- Ba2CuZrO5 (P4/mmm): constrained RPA (on PBEsol's bands without spin) on-site Coulomb repulsion U in the frontier d bands from constrained RPA 3.1 eV, U_cRPA/W for the frontier d states 2.85, ion-to-ion electron-transfer cost over the orbitals' spread due to hopping 3.15
- RbCuAlF6 (P4mm), bands: r2scan: constrained RPA (on r2SCAN's bands without spin) on-site Coulomb repulsion U in the frontier d bands from constrained RPA 5.1 eV, constrained-RPA Hund's rule coupling in the frontier d manifold 0.58 eV, U_cRPA/W for the frontier d states 2.54, ion-to-ion electron-transfer cost over the orbitals' spread due to hopping 3.54
- NiPSe3 (C2/m): constrained RPA (on PBEsol's bands without spin) on-site Coulomb repulsion U in the frontier d bands from constrained RPA 1.3 eV, constrained-RPA Hund's rule coupling in the frontier d manifold 0.24 eV, U_cRPA/W for the frontier d states 1.02, ion-to-ion electron-transfer cost over the orbitals' spread due to hopping 1.23
- ilmenite-type sodium manganese trichloride, bands: r2scan: constrained RPA (on r2SCAN's bands without spin) on-site Coulomb repulsion U in the frontier d bands from constrained RPA 5.4 eV, constrained-RPA Hund's rule coupling in the frontier d manifold 0.53 eV, U_cRPA/W for the frontier d states 2.80, ion-to-ion electron-transfer cost over the orbitals' spread due to hopping 19.03